Calculated properties

According to r2SCAN meta-GGA, Sn2CrTe2F2 in P-4m2 (+3% biaxial strain in the (001) plane) (remark: not the ground state) has a lattice constant a of 4.184 Å, a lattice constant c of 9.530 Å, a density of 5.798 g/cm³, a mean distance to the nearest neighbour of 2.619 Å, a shortest distance from Sn to its first shell of neighbours of 2.525 Å and a longest distance from Sn to its first shell of neighbours of 2.525 Å.
According to DFT (PBEsol), C14 ZrMn2 in P63/mmc, hexagonal (non-spin-polarized) has a lattice constant a of 4.855 Å, a lattice constant c of 8.071 Å, a density of 8.108 g/cm³ and a mean distance to the nearest neighbour of 2.552 Å. Experimentally, ZrMn2 (P63/mmc) has a = 5.035 Å.
At the DFT (PBEsol) level, FeNi4Zn3 in P4/mmm, tetragonal (+1% (001) biaxial strain) shows a lattice constant a of 2.627 Å, a lattice constant c of 13.18 Å, a density of 8.887 g/cm³, a mean distance to the nearest neighbour of 2.474 Å, a shortest distance from Ni to its first shell of neighbours of 2.451 Å and a longest distance from Ni to its first shell of neighbours of 2.627 Å.
According to HSE06 hybrid DFT, Rb2AuBr7 in I4/mmm, tetragonal has a lattice constant a of 8.120 Å, a lattice constant c of 11.58 Å, a density of 4.033 g/cm³ and a mean distance to the nearest neighbour of 2.795 Å.
According to DFT (PBEsol), Ti2Co3Ni2Al3 in P4mm, tetragonal (under 2 GPa) has a lattice constant a of 2.830 Å, a lattice constant c of 14.81 Å, a density of 6.592 g/cm³, a mean distance to the nearest neighbour of 2.474 Å, a shortest distance from Ni to its first shell of neighbours of 2.462 Å and a longest distance from Ni to its first shell of neighbours of 2.867 Å.
According to r2SCAN meta-GGA, PdInF6 in P-1 has a lattice constant a of 5.030 Å, a lattice constant b of 5.085 Å, a lattice constant c of 5.577 Å, a density of 5.126 g/cm³ and a mean distance to the nearest neighbour of 1.995 Å.
According to r2SCAN meta-GGA, NbS in I41md, tetragonal has a lattice constant a of 3.322 Å, a lattice constant c of 11.30 Å, a density of 6.655 g/cm³ and a mean distance to the nearest neighbour of 2.513 Å.
At the HSE06 hybrid DFT level, zinc-blende CdSe in F-43m, cubic (under uniaxial strain of +1.5% in the [111] direction) shows a lattice constant a of 6.161 Å, a density of 5.436 g/cm³, a mean distance to the nearest neighbour of 2.666 Å, a shortest distance from Se to its first shell of neighbours of 2.666 Å, a longest distance from Se to its first shell of neighbours of 2.675 Å and a mean transverse strain of -0.431 %. Experimentally, unstrained CdSe (cubic, F-43m) has a = 6.05 Å (300 K). Experimentally, unstrained CdSe (zinc blende, F-43m) has a density of 5.66 g/cm³.
At the r2SCAN+D3(BJ) level, C2H8N4O3 in P21/c, monoclinic (under 1 GPa) shows a lattice constant a of 8.786 Å, a lattice constant b of 4.853 Å, a lattice constant c of 12.68 Å, a density of 1.673 g/cm³, a mean distance to the nearest neighbour of 1.074 Å and a shortest distance from H to its first shell of neighbours of 0.979 Å.
At the r2SCAN meta-GGA level, MgBeZn2S4 in I-42m, tetragonal shows a lattice constant a of 5.374 Å, a lattice constant c of 10.43 Å, a density of 3.222 g/cm³ and a mean distance to the nearest neighbour of 2.220 Å.
At the DFT (PBEsol) level, MnTeS2 in R-3m, rhombohedral (-2% (0001) biaxial strain) shows a lattice constant a of 3.283 Å, a lattice constant c of 23.79 Å, a density of 5.532 g/cm³, a mean distance to the nearest neighbour of 2.385 Å, a shortest distance from S to its first shell of neighbours of 2.280 Å and a longest distance from S to its first shell of neighbours of 2.280 Å.
According to r2SCAN meta-GGA, WCrNi in Imma has a lattice constant a of 4.567 Å, a lattice constant b of 4.764 Å, a lattice constant c of 6.827 Å, a density of 13.17 g/cm³, a mean distance to the nearest neighbour of 2.460 Å and a shortest distance from Cr to its first shell of neighbours of 2.284 Å.